gaseous BMe2(OSiMe3), name: dimethyl(trimethylsiloxy)borane / G0W0@ωB97X-D3(BJ)//ωB97X-D3(BJ) (remark: not checked against measurements) / electron binding energy of occupied level 12, numbered downward from the highest with degenerate levels taken together: 22.1 eV / electron binding energy of occupied level 13, numbered downward from the highest with degenerate levels taken together: 22.8 eV / electron binding energy of occupied level 14, numbered downward from the highest with degenerate levels taken together: 23.1 eV / electron binding energy of occupied level 15, numbered downward from the highest with degenerate levels taken together: 30.5 eV